Computed values

InCl3 in R-3c, rhombohedral; r2SCAN+rVV10; formation energy: -1.4 eV per atom; vs experimental value: InCl3 (C2/m): formation enthalpy = -128.4 kcal/mol (298 K)
Hf2YSbO8 in P1, triclinic; DFT-PBEsol; formation energy: -3.0 eV per atom
half-Heusler RuZrTe; DFT-r2SCAN; formation energy: -0.8 eV per atom
Na3MoF6 in P21/c; r2SCAN+U; formation energy: -3.0 eV per atom